vdW-DF3-opt2 predicts that tetragonal YHfGe in I4/mmm (remark: doubtful: it includes the strain energy of another functional's geometry) has a formation energy from the elements of -0.69 eV per atom.

MACE-MPA-0 (machine-learned potential) gives CdSiAsP in I212121 a formation energy from the elements of -0.17 eV per atom.

MACE-MPA-0 (machine-learned potential) predicts that LiHg2GaTe4 in I-4 has a formation energy from the elements of -0.41 eV per atom.

LDA predicts that rhombohedral TlAgMnSnI$_{6}$ in R3 has a formation energy from the elements of -0.80 eV per atom.

PBEsol predicts that rhombohedral Ca$_{4}$MgIn$_{3}$ in R$\bar{3}$m has a formation energy from the elements of -0.43 eV per atom.

LDA gives tetragonal UAu$_{2}$B$_{2}$C in I4/mmm (remark: doubtful: it includes the strain energy of another functional's geometry) a formation energy from the elements of 0.09 eV per atom.

r2SCAN gives Au2SnBi in P-6m2 a formation energy from the elements of -0.06 eV per atom.

LAK predicts that trigonal Y$_{2}$ZrO$_{3}$ in P$\bar{3}$m1 (remark: doubtful: it includes the strain energy of another functional's geometry) has a formation energy from the elements of -2.75 eV per atom.

PBEsol predicts that tetragonal HgSn$_{4}$S$_{2}$Te$_{3}$ in I4/mmm has a formation energy from the elements of -0.28 eV per atom.

LDA predicts that hexagonal ZrNi$_{2}$Ge in P6$_{3}$/mmc (remark: doubtful: it includes the strain energy of another functional's geometry) has a formation energy from the elements of -0.70 eV per atom.

LDA predicts that trigonal Ba$_{3}$SSe$_{2}$ in P$\bar{3}$m1 has a formation energy from the elements of -2.12 eV per atom.

LAK gives rhombohedral Ca$_{4}$RhAg$_{3}$ in R$\bar{3}$m (remark: doubtful: it includes the strain energy of another functional's geometry) a formation energy from the elements of -0.25 eV per atom.

PBEsol gives rhombohedral RuCo$_{4}$NiTi$_{2}$ in R$\bar{3}$m a formation energy from the elements of -0.14 eV per atom.

PBEsol predicts that rhombohedral Ti$_{3}$Ag$_{3}$Pd$_{2}$ in R$\bar{3}$m has a formation energy from the elements of -0.09 eV per atom.

rev-vdW-DF2 gives tetragonal La$_{5}$RuSe$_{4}$ in I4/m (remark: doubtful: it includes the strain energy of another functional's geometry) a formation energy from the elements of -1.60 eV per atom.

r2SCAN predicts that monoclinic lanthanum tantalate has a formation energy from the elements of -3.57 eV per atom.